Calculated properties

DFT-r2SCAN run on BaSrPdAg3Ga4 in I212121, +4.5% uniaxial strain along [001], other dimensions held finished: mean distance to the nearest neighbour = 2.809 Å, shortest distance from Pd to its first shell of neighbours = 2.597 Å, longest distance from Pd to its first shell of neighbours = 2.599 Å
PBEsol+DMFT run on FePd4Zn in P4/mmm (remark: not the ground state) finished: largest lasting moment of a d shell in the paramagnet = 2.867 μB, largest instantaneous moment of a d shell = 2.997 μB
DFT-r2SCAN run on InAl3N3As in P3m1 (remark: doubtful) finished: formation energy = -0.71 eV/atom
DFT-HSE06 run on K3AuSn4 in Pmmn, pressure: 3 GPa finished: lattice constant a = 6.769 Å, lattice constant b = 11.76 Å, lattice constant c = 6.463 Å, density = 5.093 g/cm³, mean distance to the nearest neighbour = 2.962 Å, shortest distance from Sn to its first shell of neighbours = 2.758 Å